DFT results

Formula  Functional  Result
Mo(110) on Al2O3(11−20) (corundum structure)  r2SCAN+rVV10 with HSE06 band edges  φBn 3.07 eV
LiTa3O8(110)/InP(110) interface  r2SCAN+rVV10 with HSE06 band edges  band offset VBM(LiTa3O8) − VBM(InP) -3.31 eV; band offset CBM(LiTa3O8) − CBM(InP) 0.212 eV
Pbca HfO2(010) on F-43m ZnS(110)  r2SCAN+rVV10 with HSE06 band edges  band offset VBM(HfO2) − VBM(ZnS) -2.26 eV; band offset CBM(HfO2) − CBM(ZnS) 0.348 eV
Fm-3m Ag(100) on P-62m TaN(11-20), fit 2  r2SCAN+rVV10  ideal work of separation (W_sep) 1.27 J/m²; d_min (film–substrate) 2.21 Å; contact potential difference Φ(Ag) − Φ(TaN) -0.843 eV